Computed values

Task: estimate the DFT-PBEsol result for Ru diffusion along the Σ3(111)[1-10] symmetric tilt GB in fcc Rh (remark: the same calculation in r2SCAN missed its lab check).
Answer: substitutional Ru energy relative to the most stable Ru site there 0.00 eV and relative stability of the Ru_Rh–V_Rh pair (energy above the most stable Ru state there) 1.81 eV